Computed values

Crystal; Space group; Case; Functional; Work function φ [eV]
NbW2Mo2; Fmmm; (010) surface, 6.7 Å film; PBEsol; 4.71